Within HSE06, Ca2ZrSnP3N (space group Pm) (remark: doubtful: it includes the strain energy of another functional's geometry) is found to have a mixing energy relative to Ca2ZrSnN4 and Ca2ZrSnP4 in the P2/m structure of 64.98 meV per atom.
Within PBEsol, Cd substituting for Sb in a sheet of Bi4Sb2SeTe8 (1 in 4) (remark: doubtful) is found to have a vacuum work function of 5.19 eV.